Simulation summary

Task: estimate the r²SCAN+rVV10 result for AgLuS2 (R3m, #160).
Answer: enthalpy of formation -1.49 eV per atom

Measurements on NiSO4 (Cmcm) find a formation enthalpy of -216 kcal/mol.
Q: What does r²SCAN+rVV10 give for NiSO4 (Cmcm)?
A: The enthalpy of formation is -1.46 eV per atom.

Task: estimate the r²SCAN+rVV10 result for ZnAl2GeN4 (Pc, #7).
Answer: enthalpy of formation -1.03 eV per atom

In the lab, Na2O2 (P-62m) shows a formation enthalpy of -504.6 kJ/mol (298 K).
Task: estimate the r²SCAN+rVV10 result for sodium peroxide (Na2O2) (P-6m2, #187).
Answer: enthalpy of formation -1.21 eV per atom

Q: What does r2SCAN meta-GGA give for RbAg3Nb4O12 (Pm, #6)?
A: The enthalpy of formation is -2.22 eV per atom.

Experimentally, Li2SiF6 (P321) has a formation enthalpy of -688.1 kcal/mol (298 K).
Task: estimate the r²SCAN+rVV10 result for lithium fluorosilicate (Li2SiF6) (Immm, #71).
Answer: enthalpy of formation -3.37 eV per atom

Q: What does r²SCAN+rVV10 give for SrY5As4 (P-3m1, #164)?
A: The enthalpy of formation is -1.41 eV per atom.

Task: estimate the DFT-LDA result for Zn2VN3 (Cmc2_1, #36).
Answer: enthalpy of formation -0.65 eV per atom

Q: What does r2SCAN meta-GGA give for Co3NiSiP7 (P1, #1)?
A: The enthalpy of formation is -0.44 eV per atom.

Task: estimate the r2SCAN meta-GGA result for LuTiO3Br (C2/m, #12).
Answer: enthalpy of formation -3.24 eV per atom

Experiment gives RbBH4 (face-centred cubic, Fm-3m) a formation enthalpy of -59 kcal/mol (298 K).
Task: estimate the r2SCAN meta-GGA result for rubidium tetrahydroborate (RbBH4) (Pnma, #62).
Answer: enthalpy of formation -0.45 eV per atom

Task: estimate the r2SCAN meta-GGA result for MoTcZn (P4/nmm, #129) (without spin polarization).
Answer: enthalpy of formation 0.06 eV per atom

Task: estimate the r²SCAN+rVV10 result for Rh3InPb2 (P6/mmm).
Answer: enthalpy of formation -0.23 eV per atom

Q: What does r2SCAN meta-GGA give for Zr3Cd (I4/mmm, #139) (without spin polarization)?
A: The enthalpy of formation is -0.08 eV per atom.

Q: What does r²SCAN+rVV10 give for Tl3MoO4(HSeO3)·2H2O (P1, #1)?
A: The enthalpy of formation is -1.22 eV per atom.

Q: What does r2SCAN meta-GGA give for TmAu3 (Pmmn, #59)?
A: The enthalpy of formation is -0.78 eV per atom.

Q: What does r2SCAN meta-GGA give for LiV3N4 (Cmmm)?
A: The enthalpy of formation is -1.18 eV per atom.

Q: What does r2SCAN meta-GGA give for calcium monofluoride (CaF) (P4/nmm, #129)?
A: The enthalpy of formation is -3.15 eV per atom.

Q: What does r2SCAN meta-GGA give for RbKPt (F-43m, #216)?
A: The enthalpy of formation is -0.02 eV per atom.

Q: What does r2SCAN meta-GGA give for Zn2Si2As3P (Fmm2, #42)?
A: The enthalpy of formation is -0.26 eV per atom.

Task: estimate the r²SCAN+rVV10 result for Na2InPb (Pmmm, #47).
Answer: enthalpy of formation -0.18 eV per atom

Q: What does HSE06 hybrid DFT give for CuGaSi2As4 (I-42m)?
A: The enthalpy of formation is -0.18 eV per atom.

Task: estimate the r²SCAN+rVV10 result for barium hexafluoroplumbate (BaPbF6) (C2/m, #12).
Answer: enthalpy of formation -2.98 eV per atom

Q: What does r2SCAN meta-GGA give for Sc2Ir3AgCd2 (P4/mmm, #123)?
A: The enthalpy of formation is -0.54 eV per atom.